Compound & Space group & Theory & Result \\
\hline
Sr2Au4Sn3Bi & P-4m2 & r²SCAN & interband part of Im ε(ω) at a photon energy of 0.5 eV 83; interband part of Im ε(ω) at a photon energy of 0.75 eV 54; interband part of Im ε(ω) at a photon energy of 1 eV 26; interband part of Im ε(ω) at a photon energy of 1.25 eV 20; interband part of Im ε(ω) at a photon energy of 1.5 eV 17; interband part of Im ε(ω) at a photon energy of 2 eV 14 \\
Y3Ir7Ga2 & R-3m & r²SCAN & interband part of Im ε(ω) at a photon energy of 3 eV 13; interband part of Im ε(ω) at a photon energy of 5 eV 7.5 \\